Computed values

Within vdW-DF2, ZnTe (space group P6<sub>4</sub>22) is found to have a compression modulus of 34 GPa. As measured, ZnTe (zincblende, F-43m) has a bulk modulus of 52.8 GPa (low-temperature limit). W<sub>3</sub>In (space group P4/mmm) was studied in HISS, where its compression modulus equals 215 GPa. Ti<sub>5</sub>WCo<sub>4</sub> (space group P4/mmm) (4 GPa) was studied in MACE-MPA-0 (machine-learned potential), where its compression modulus equals 191 GPa. CaAl2Te4 (space group I422) was studied in hybrid DFT (HSE06), where its compression modulus equals 28 GPa. Zr<sub>4</sub>CoNi (space group I422) was studied in DFT (PBEsol), where its compression modulus equals 131 GPa. Within DFT (PBEsol), cubic CsPbBr3 (space group Pm-3m) is found to have a compression modulus of 21 GPa. Experiment gives CsPbBr3 (Pnma) a bulk modulus of 15.5 GPa. Pb<sub>3</sub>H<sub>4</sub>Br<sub>2</sub> (space group P-3m1) was studied in hybrid DFT (HSE06), where its compression modulus equals 10 GPa. Within DFT (PBEsol), Ca<sub>5</sub>Pb<sub>4</sub>Al (space group P4/mmm) is found to have a compression modulus of 39 GPa. Within PET-OMat-S (machine-learned potential), Ca2MgCo2 (space group Immm) (on the lattice of Ca2MgRh2) is found to have a compression modulus of 33 GPa. Within DFT (PBEsol), CrFe<sub>2</sub>Al (space group F-43m) (remark: doubtful) is found to have a compression modulus of 174 GPa. Within MACE-MPA-0 (machine-learned potential), LiZrNiIn (space group P-43m) is found to have a compression modulus of 81 GPa. Within DFT (r2SCAN), Sc2AsSb (space group R-3m) is found to have a compression modulus of 80 GPa. Within MACE-MPA-0 (machine-learned potential), Ta<sub>3</sub>Ir<sub>3</sub>Cu<sub>4</sub> (space group P3m1) is found to have a compression modulus of 182 GPa. Within EAM (force field), TiNi7 (space group P-6m2) is found to have a compression modulus of 153 GPa. InAlSe2 (space group R-3m) was studied in optB88-vdW, where its compression modulus equals 48 GPa. Within MACE-MPA-0 (machine-learned potential), Mg2Fe10As3P (space group C2) (remark: doubtful: it relaxed to a cell whose proportions differ from the given one's by over 8%) is found to have a compression modulus of 100 GPa.